Simulation summary

ferroelectric orthorhombic (Pca2_1) HfO$_{2}$(001) sandwiched between short-circuited Co-terminated CoSi$_{2}$(001) electrodes, 8 cation planes thick, fluorite-type CoSi2 strained to fit the film, abrupt single-domain model, polarization counted from cubic fluorite, polarized from bottom to top, with one O moved from the film's outermost layer into the electrode at the top interface, one per 52 Å², neutral cell, planes counted from the interface that the polarization points away from | r2SCAN+rVV10 (remark: not checked against measurements; the electrode is strained by up to 5.6%) | mean cation Bader charge q$_{Bader}$ in cation plane 1: 2.60 e | mean cation Bader charge q$_{Bader}$ in cation plane 2: 2.66 e | mean cation Bader charge q$_{Bader}$ in cation plane 3: 2.66 e | mean cation Bader charge q$_{Bader}$ in cation plane 4: 2.66 e | mean cation Bader charge q$_{Bader}$ in cation plane 5: 2.66 e | mean cation Bader charge q$_{Bader}$ in cation plane 6: 2.66 e
parallel-plate capacitor of wurtzite-type Al$_{0.67}$Sc$_{0.33}$N(0001) with both Pt(111) plates grounded, 8 cation planes thick, ordered alloy with zigzag chains of the rarer cation, fcc Pt strained to fit the film, abrupt single-domain model, with Al in place of the metal of the electrode's first plane at its top interface, polarized away from the top interface, planes counted from the interface that the polarization points away from | r2SCAN+rVV10 (remark: not checked against measurements; an electrode reconstructed) | mean cation Bader charge q$_{Bader}$ in cation plane 1: 2.23 e | mean cation Bader charge q$_{Bader}$ in cation plane 2: 2.23 e | mean cation Bader charge q$_{Bader}$ in cation plane 3: 2.23 e | mean cation Bader charge q$_{Bader}$ in cation plane 4: 2.22 e | mean cation Bader charge q$_{Bader}$ in cation plane 5: 2.23 e | mean cation Bader charge q$_{Bader}$ in cation plane 6: 2.23 e
short-circuited Zr(0001)/wurtzite Zn$_{0.67}$Mg$_{0.33}$O(0001)/Zr(0001) capacitor, film 8 cation planes thick, ordered alloy, zigzag chains of the rarer cation, hcp Zr coherently strained to the film, one domain, plane 1 next to the interface the polarization points away from | r2SCAN+rVV10 (remark: not checked against measurements; an interface reacted) | mean cation Bader charge q$_{Bader}$ in cation plane 1: 0.39 e | mean cation Bader charge q$_{Bader}$ in cation plane 2: 1.40 e | mean cation Bader charge q$_{Bader}$ in cation plane 3: 1.40 e | mean cation Bader charge q$_{Bader}$ in cation plane 4: 1.40 e | mean cation Bader charge q$_{Bader}$ in cation plane 5: 1.41 e | mean cation Bader charge q$_{Bader}$ in cation plane 6: 1.41 e
MFM capacitor at 0 V (ferroelectric: tetragonal P4mm PbZr$_{0.5}$Ti$_{0.5}$O$_{3}$ (001), both electrodes: Ni (001)), 17 cation planes thick, ending in (Zr,Ti)O2, ordered alloy, fcc Ni strained to fit the film, abrupt single-domain model, planes counted from the interface that the polarization points away from | r2SCAN+rVV10 (remark: not checked against measurements) | mean cation Bader charge q$_{Bader}$ in cation plane 1: 2.37 e | mean cation Bader charge q$_{Bader}$ in cation plane 2: 1.41 e | mean cation Bader charge q$_{Bader}$ in cation plane 3: 2.46 e | mean cation Bader charge q$_{Bader}$ in cation plane 4: 1.41 e | mean cation Bader charge q$_{Bader}$ in cation plane 5: 2.47 e | mean cation Bader charge q$_{Bader}$ in cation plane 6: 1.40 e
MFM capacitor at 0 V (ferroelectric: tetragonal P4mm BaTiO$_{3}$ (001), both electrodes: Pt (001)), 17 cation planes thick, ending in TiO2, fcc Pt strained to fit the film, abrupt single-domain model, with Nb in place of all the outermost cations at its top interface, polarized toward the top interface, reached by spontaneous reversal from the opposite polarity, planes counted from the interface that the polarization points away from | r2SCAN+rVV10 (remark: not checked against measurements) | mean cation Bader charge q$_{Bader}$ in cation plane 1: 2.18 e | mean cation Bader charge q$_{Bader}$ in cation plane 2: 1.57 e | mean cation Bader charge q$_{Bader}$ in cation plane 3: 2.28 e | mean cation Bader charge q$_{Bader}$ in cation plane 4: 1.56 e | mean cation Bader charge q$_{Bader}$ in cation plane 5: 2.28 e | mean cation Bader charge q$_{Bader}$ in cation plane 6: 1.56 e
short-circuited Ti(0001)/wurtzite Zn$_{0.67}$Mg$_{0.33}$O(0001)/Ti(0001) capacitor, film 8 cation planes thick, ordered alloy, zigzag chains of the rarer cation, hcp Ti coherently strained to the film, one domain, plane 1 next to the interface the polarization points away from | r2SCAN+rVV10 (remark: not checked against measurements; an electrode reconstructed; an interface reacted) | mean cation Bader charge q$_{Bader}$ in cation plane 1: 0.25 e | mean cation Bader charge q$_{Bader}$ in cation plane 2: 1.40 e | mean cation Bader charge q$_{Bader}$ in cation plane 3: 1.41 e | mean cation Bader charge q$_{Bader}$ in cation plane 4: 1.41 e | mean cation Bader charge q$_{Bader}$ in cation plane 5: 1.41 e | mean cation Bader charge q$_{Bader}$ in cation plane 6: 1.40 e
wurtzite-type AlN(0001) layer contacted on both sides by grounded IrAl(110) electrodes, 8 cation planes thick, CsCl-type IrAl strained to fit the film, abrupt single-domain model, polarized from bottom to top, with one N vacancy in the outermost layer at the bottom interface, one per 83 Å², neutral cell, planes counted from the interface that the polarization points away from | r2SCAN+rVV10 (remark: not checked against measurements; the electrode is strained by up to 5.8%; an electrode reconstructed) | mean cation Bader charge q$_{Bader}$ in cation plane 1: 2.36 e | mean cation Bader charge q$_{Bader}$ in cation plane 2: 2.40 e | mean cation Bader charge q$_{Bader}$ in cation plane 3: 2.40 e | mean cation Bader charge q$_{Bader}$ in cation plane 4: 2.40 e | mean cation Bader charge q$_{Bader}$ in cation plane 5: 2.40 e | mean cation Bader charge q$_{Bader}$ in cation plane 6: 2.40 e
ferroelectric o-phase (Pca21) Hf$_{0.5}$Zr$_{0.5}$O$_{2}$ (111) layer between two grounded Ru (0001) contacts, 6 cation planes thick, ordered alloy, hcp Ru strained to fit the film, abrupt single-domain model, polarization counted from cubic fluorite, with Al in place of the metal of the electrode's first plane at its top interface, polarized away from the top interface, planes counted from the interface that the polarization points away from | r2SCAN+rVV10 (remark: not checked against measurements) | mean cation Bader charge q$_{Bader}$ in cation plane 1: 2.53 e | mean cation Bader charge q$_{Bader}$ in cation plane 2: 2.67 e | mean cation Bader charge q$_{Bader}$ in cation plane 3: 2.67 e | mean cation Bader charge q$_{Bader}$ in cation plane 4: 2.67 e | mean cation Bader charge q$_{Bader}$ in cation plane 5: 2.67 e | mean cation Bader charge q$_{Bader}$ in cation plane 6: 2.50 e
MFM capacitor at 0 V (ferroelectric: tetragonal P4mm PbTiO$_{3}$ (001), both electrodes: Ir (001)), 16 cation planes thick, ending in TiO2 below and PbO above, fcc Ir strained to fit the film, abrupt single-domain model, polarized away from the top interface, planes counted from the interface that the polarization points away from | r2SCAN+rVV10 (remark: not checked against measurements) | mean cation Bader charge q$_{Bader}$ in cation plane 1: 1.38 e | mean cation Bader charge q$_{Bader}$ in cation plane 2: 2.29 e | mean cation Bader charge q$_{Bader}$ in cation plane 3: 1.43 e | mean cation Bader charge q$_{Bader}$ in cation plane 4: 2.30 e | mean cation Bader charge q$_{Bader}$ in cation plane 5: 1.43 e | mean cation Bader charge q$_{Bader}$ in cation plane 6: 2.31 e
a shorted capacitor of polar (Pca21) Hf0.5Zr0.5O2 (001) between Mo(110) electrodes, 8 cation planes thick, ordered alloy, bcc Mo strained to fit the film, abrupt single-domain model, polarization counted from cubic fluorite, with Nb in place of the metal of the electrode's first plane at its top interface, polarized away from the top interface, planes counted from the interface that the polarization points away from | r2SCAN+rVV10 (remark: not checked against measurements) | mean cation Bader charge q$_{Bader}$ in cation plane 1: 2.36 e | mean cation Bader charge q$_{Bader}$ in cation plane 2: 2.67 e | mean cation Bader charge q$_{Bader}$ in cation plane 3: 2.67 e | mean cation Bader charge q$_{Bader}$ in cation plane 4: 2.67 e | mean cation Bader charge q$_{Bader}$ in cation plane 5: 2.67 e | mean cation Bader charge q$_{Bader}$ in cation plane 6: 2.67 e
metal-ferroelectric-metal stack of (111)-oriented Pca2_1 Hf$_{0.5}$Zr$_{0.5}$O$_{2}$ and Rh(111) electrodes at zero bias, 6 cation planes thick, ordered alloy, fcc Rh strained to fit the film, abrupt single-domain model, polarization counted from cubic fluorite, with 1 O added for each outermost cation at its top interface, polarized away from the top interface, planes counted from the interface that the polarization points away from | r2SCAN+rVV10 (remark: not checked against measurements) | mean cation Bader charge q$_{Bader}$ in cation plane 1: 2.66 e | mean cation Bader charge q$_{Bader}$ in cation plane 2: 2.67 e | mean cation Bader charge q$_{Bader}$ in cation plane 3: 2.67 e | mean cation Bader charge q$_{Bader}$ in cation plane 4: 2.67 e | mean cation Bader charge q$_{Bader}$ in cation plane 5: 2.67 e | mean cation Bader charge q$_{Bader}$ in cation plane 6: 2.55 e